r2SCAN+rVV10 predicts that a surface Mo atom (bonded to 10 Mo, and to F of the adsorbate; 0.1 Å above the adsorbate-free surface's top heavy atom; one of 4 alike) beside intact adsorbed TaF5 on clean Mo(110) surface (surface coverage 0.89 nm⁻²) (remark: partly dissociated, with a bond stretched by over 18%) has a smallest bond length d(Mo–Mo) of 2.67 angstrom, a longest Mo–Mo bond length of 3.18 angstrom and an interatomic distance of the Mo-F bond (substrate to adsorbate) of 2.24 angstrom.